ZrPdZnIn (F$\bar{4}$3m)
functional: r²SCAN
real part of the dielectric constant at a wavelength of 633 nm: 1.5
imaginary part of the dielectric function at 633 nm: 15